According to r2SCAN+rVV10, RuO4 adsorbed on a full inhibitor layer of bis(dimethylamino)dimethylsilane (bound by SiMe2(NMe2)2 + H* → SiC4H12N* + C2H7N; 0.7 per nm²) on methyl-functionalized amorphous SiO2 (model of SiOCH) with 2.8 Si-CH3/nm² and 1.4 OH/nm² (1.45 nm² surface unit cell) (remark: one patch of a glass that a learned potential made; the slab may have a lower form) has a shortest distance from the molecule's O to the surface's Si of 3.11 Å, a height of the precursor's Ru above the undisturbed layer's top heavy atom of -2.0 Å and a net Bader charge of the adsorbed molecule of -0.19 e.